First-principles data

compound; space group; system; functional; remark; result
AgIn; P-6m2; -; GGA-PBEsol; -; "DOS near E_F (about ±0.2 eV) 0.281 states/eV per atom; mean carrier speed at the Fermi energy 11.32 10⁵ m/s"
TiWSi4; Amm2; -; rSCAN; -; DOS near E_F (about ±0.2 eV) 0.535 states/eV per atom
CuSnO2; P4mm; +3% uniaxial strain along [001]; WC; -; "DOS near E_F (about ±0.2 eV) 0.423 states/eV per atom; mean carrier speed at the Fermi energy 3.343 10⁵ m/s"
AgLu; Pm-3m; -; vdW-DF-cx; -; "DOS near E_F (about ±0.2 eV) 0.529 states/eV per atom; mean carrier speed at the Fermi energy 6.306 10⁵ m/s"
AlRuLa2O6; I4/m; ε_biax = +1% in the (001) plane, all other strains zero; GGA-PBEsol; -; "DOS near E_F (about ±0.2 eV) 0.432 states/eV per atom; degree of spin polarisation around E_F -86.14 %; largest on-site spin moment 0.545 Bohr magnetons; strain energy per atom 3.035 meV per atom; average in-plane stress (tensile positive) 4.198 GPa"
cubic perovskite BaMoO3; Pm-3m; +1% biaxial strain in the (110) plane; rev-vdW-DF2; doubtful: the k-mesh, or the interpolation on it, may be too coarse; DOS near E_F (about ±0.2 eV) 0.402 states/eV per atom
In; Im-3m; -; WC; -; "DOS near E_F (about ±0.2 eV) 0.501 states/eV per atom; mean carrier speed at the Fermi energy 13.80 10⁵ m/s"
Zr2Hf3N5; R-3m; +3% [010] uniaxial strain; DFT-LDA; -; "DOS near E_F (about ±0.2 eV) 0.294 states/eV per atom; strain energy per atom 12.32 meV per atom; uniaxial stress (tension positive) 11.33 GPa"